Computed values

hybrid DFT (HSE06) predicts that Ga$_2$Al$_3$As$_2$Sb$_3$ (space group R3m, #160) (under an applied pressure of 1.5 GPa) has a lowest zone-centre optic mode frequency (negative when imaginary) of 37.41 cm⁻¹.
PET-MAD-S 1.6+D3(BJ) (machine-learned potential) predicts that NaBa$_2$CsCl$_6$ (space group R3, #146) has a lowest zone-centre optic mode frequency (negative when imaginary) of 45.43 cm⁻¹.
PET-MAD-S 1.6 (machine-learned potential) predicts that HfV$_5$W$_2$ (space group I4/mmm, #139) has a lowest zone-centre optic mode frequency (negative when imaginary) of 116.4 cm⁻¹.
hybrid DFT (HSE06) predicts that SrZnC$_2$O$_6$ (space group R$\bar{3}$, #148) has a lowest zone-centre optic mode frequency (negative when imaginary) of 92.33 cm⁻¹.
MACE-MPA-0 (machine-learned potential) gives indium gallium aluminum nitride (InGaAl2N4) (space group C2/m, no. 12) (at 8 GPa) a lowest zone-centre optic mode frequency (negative when imaginary) of 120.8 cm⁻¹.
DFT (r2SCAN) predicts that cubic Hf3N4 (space group I-43d) (-1.5% uniaxial strain along [110]) has a lowest zone-centre optic mode frequency (negative when imaginary) of 92.24 cm⁻¹.
DFT (r2SCAN) predicts that NaBrF$_2$ (space group P6$_3$/mmc, #194) (uniaxially strained by -1.5% along [0001]) has a lowest zone-centre optic mode frequency (negative when imaginary) of -45.55 cm⁻¹, an average high-frequency dielectric constant of 2.366, a long-wavelength index of refraction (isotropic average) of 1.538 and a Δn (n$_e$ − n$_o$) of 0.266.
Stillinger-Weber (force field) predicts that Cd4SSeTe2 (space group P-42m, no. 111) (+4.5% shear strain between [001] and [100]) has a lowest zone-centre optic mode frequency (negative when imaginary) of 78.14 cm⁻¹.
SevenNet-0 (machine-learned potential) gives infinite-layer CaCuO$_2$ (uniaxially strained by +1% along [100]) a lowest zone-centre optic mode frequency (negative when imaginary) of 112.5 cm⁻¹.
MACE-MPA-0 (machine-learned potential) gives Mg$_2$NbZn$_3$ (space group P4/mmm, #123) (remark: doubtful: it relaxed to a cell whose proportions differ from the given one's by over 8%) a lowest zone-centre optic mode frequency (negative when imaginary) of 68.00 cm⁻¹.
Measurements on unstrained ZnS (cubic, F-43m) find an electronic permittivity of 5.1 (298 K) and a refractive index of 2.36 (polycrystal, at 600 nm, CVD, hot isostatically pressed, multispectral grade). Measurements on unstrained ZnS (wurtzite, P63mc) find a size of the birefringence of 0.02. r²SCAN+D3(BJ)-ATM predicts that 10H-zinc sulphide (biaxially strained by -2.4% in the (0001) plane) has a lowest zone-centre optic mode frequency (negative when imaginary) of 27.14 cm⁻¹, an average high-frequency dielectric constant of 5.455, a long-wavelength index of refraction (isotropic average) of 2.336 and a Δn (n$_e$ − n$_o$) of 0.048.
hybrid DFT (HSE06) gives L10 AuCu (space group P4/mmm) (+2% uniaxial strain along [100]) a lowest zone-centre optic mode frequency (negative when imaginary) of 130.4 cm⁻¹.
DFT (r2SCAN) gives Ba$_3$Lu$_2$O$_7$ (space group I4/mmm, #139) (biaxially strained by +2% in the (110) plane) a lowest zone-centre optic mode frequency (negative when imaginary) of 44.96 cm⁻¹.
PET-OMAD-S (machine-learned potential) gives V$_3$TaRu$_2$ (space group P4/mmm, #123) a lowest zone-centre optic mode frequency (negative when imaginary) of 102.6 cm⁻¹.
DFT (r2SCAN) gives KNO2 (space group Cm) a lowest zone-centre optic mode frequency (negative when imaginary) of 93.03 cm⁻¹.
DFT (PBEsol) gives Ga$_3$AlAs$_4$ (space group P$\bar{4}$m2, #115) a lowest zone-centre optic mode frequency (negative when imaginary) of 65.65 cm⁻¹, a lattice thermal conductivity (κ$_{xx}$ + κ$_{yy}$ + κ$_{zz}$)/3 at 300 K of 30.07 W/(m·K), an in-plane (⊥ c) lattice thermal conductivity at 300 K of 31.62 W/(m·K), a lattice thermal conductivity κ$_L$ along c at 300 K of 26.96 W/(m·K) and a direction-averaged lattice contribution to the thermal conductivity at 300 K with every element isotopically pure of 30.48 W/(m·K).
Stillinger-Weber (force field) gives Hg$_2$Zn$_3$S$_4$Se (space group R3m, #160) a lowest zone-centre optic mode frequency (negative when imaginary) of 36.71 cm⁻¹.
PET-OMat-S+D3(BJ) (machine-learned potential) gives Sb$_6$S$_3$Se$_2$Te$_4$ (space group Cm, #8) (under an applied pressure of 1.5 GPa) a lowest zone-centre optic mode frequency (negative when imaginary) of 43.59 cm⁻¹.
DFT (PBEsol) predicts that CsNaCdS$_2$ (space group P3m1, #156) has a lowest zone-centre optic mode frequency (negative when imaginary) of 55.10 cm⁻¹.
DFT (PBEsol) predicts that CaLaZn$_3$In (space group P3m1, #156) has a lowest zone-centre optic mode frequency (negative when imaginary) of 49.31 cm⁻¹.
DFT (PBEsol) predicts that CsErS$_2$ (space group R$\bar{3}$m, #166) (biaxially strained by -1.2% in the (0001) plane) has a lowest zone-centre optic mode frequency (negative when imaginary) of 57.04 cm⁻¹.
DFT (PBEsol) predicts that spinel cadmium gallate (space group Fd$\bar{3}$m, #227) has a lowest zone-centre optic mode frequency (negative when imaginary) of 129.1 cm⁻¹, a lattice thermal conductivity (κ$_{xx}$ + κ$_{yy}$ + κ$_{zz}$)/3 at 300 K of 11.54 W/(m·K) and a direction-averaged lattice contribution to the thermal conductivity at 300 K with every element isotopically pure of 11.66 W/(m·K).
Measurements on KH (Fm-3m) find a refractive index of 1.453 (at 589 nm, 298 K). DFT (r2SCAN) gives KH (potassium hydride) (space group R3m, #160) a lowest zone-centre optic mode frequency (negative when imaginary) of 73.66 cm⁻¹, an average high-frequency dielectric constant of 2.587, a long-wavelength index of refraction (isotropic average) of 1.609 and a Δn (n$_e$ − n$_o$) of 0.001.
PET-OMAD-S (machine-learned potential) predicts that CsRb3Cl8 (space group Cm) has a lowest zone-centre optic mode frequency (negative when imaginary) of 24.76 cm⁻¹.
DFT (r2SCAN) predicts that In$_2$Al$_3$AsBi$_4$ (space group R3m, #160) (keeping the In$_2$Al$_3$AsSb$_4$ lattice) has a lowest zone-centre optic mode frequency (negative when imaginary) of 18.72 cm⁻¹.
DFT (r2SCAN) gives AgCdIrH$_6$ (space group F$\bar{4}$3m, #216) (keeping the NaCdIrH$_6$ lattice) a lowest zone-centre optic mode frequency (negative when imaginary) of -352.4 cm⁻¹.
optPBE-vdW gives RbAuICl (space group R3m, #160) (remark: doubtful: it relaxed to a cell whose proportions differ from the given one's by over 8%) a lowest zone-centre optic mode frequency (negative when imaginary) of 47.09 cm⁻¹.
PET-OMat-S (machine-learned potential) gives TaWMoRh (space group P4mm, #99) a lowest zone-centre optic mode frequency (negative when imaginary) of 96.45 cm⁻¹.
SevenNet-l3i5 (machine-learned potential) predicts that full-Heusler MnFe$_2$Si has a lowest zone-centre optic mode frequency (negative when imaginary) of 158.3 cm⁻¹.
DFT (r2SCAN) predicts that CuAu-ordered GaAlN2 (space group P-4m2) has a lowest zone-centre optic mode frequency (negative when imaginary) of 258.7 cm⁻¹, a lattice thermal conductivity (κ$_{xx}$ + κ$_{yy}$ + κ$_{zz}$)/3 at 300 K of 149.3 W/(m·K), an in-plane (⊥ c) lattice thermal conductivity at 300 K of 162.8 W/(m·K) and a direction-averaged lattice contribution to the thermal conductivity at 300 K with every element isotopically pure of 159.8 W/(m·K).
DFT (PBEsol) gives YHfSbO$_6$ (space group P312, #149) a lowest zone-centre optic mode frequency (negative when imaginary) of 83.41 cm⁻¹, an average high-frequency dielectric constant of 4.214, a long-wavelength index of refraction (isotropic average) of 2.053 and a Δn (n$_e$ − n$_o$) of -0.180.
DFT (r2SCAN) predicts that V$_3$Fe (space group Pm$\bar{3}$n, #223) has a lowest zone-centre optic mode frequency (negative when imaginary) of 186.8 cm⁻¹.